KPo4Te3 [R-3m]; r²SCAN, from the optical spectrum; plasma frequency ωp of the free electrons: 1.91 eV
LaSr2O3 [P-3m1]; r²SCAN, from the optical spectrum; plasma frequency ωp of the free electrons: 2.28 eV